We ran r2SCAN with HSE06 band edges on an Ir atom occupying a Si lattice site (Ir$_{Si}$) in zinc-blende Ge$_{0.5}$Si$_{0.5}$ (each chemical potential set to the energy per atom of the pure element) (remark: not checked against measurements) and found that its defect formation enthalpy with the Fermi energy at midgap is 1.13 eV and its energetically most favorable charge state, Fermi level halfway between VBM and CBM is 0.00 e.
We ran rev-vdW-DF2 with HSE06 band edges on a Sn atom occupying a Hf lattice site (Sn$_{Hf}$) in zircon-type HfSiO$_{4}$ (each chemical potential set to the energy per atom of the pure element) (remark: not checked against measurements) and found that its defect formation enthalpy with the Fermi energy at midgap is 6.64 eV and its energetically most favorable charge state, Fermi level halfway between VBM and CBM is 0.00 e.
We ran hybrid DFT (HSE06) on a Ru interstitial (Ru$_{i}$) in wurtzite InN (P6$_{3}$mc) (each chemical potential set to the energy per atom of the pure element) (remark: an unsure finite-size correction; a lower state may be missing; a hybrid suits this metal reservoir poorly; not checked against measurements) and found that its defect formation enthalpy with the Fermi energy at midgap is 2.71 eV, its energetically most favorable charge state, Fermi level halfway between VBM and CBM is 3 e, its formation energy at the VBM for charge state +3 is 1.69 eV and its formation energy at the VBM for charge state +2 is 2.05 eV.
When a Fe atom occupying an Al lattice site (Fe$_{Al}$) in ordered In$_{0.125}$Al$_{0.875}$N (Cm) (ordered alloy, Wyckoff position 2a, coordinated by 4 N at an average distance of 1.91 Å, chemical potentials referenced to the elemental phases) is calculated with hybrid DFT (HSE06) (remark: a hybrid suits this metal reservoir poorly; not checked against measurements), the defect formation enthalpy with the Fermi energy at midgap is 2.87 eV, the energetically most favorable charge state, Fermi level halfway between VBM and CBM is 0.00 e, the formation energy at the VBM for charge state +1 is 2.56 eV, the formation energy at the VBM for charge state 0 is 2.87 eV and the formation energy at the VBM for charge state -1 is 5.83 eV.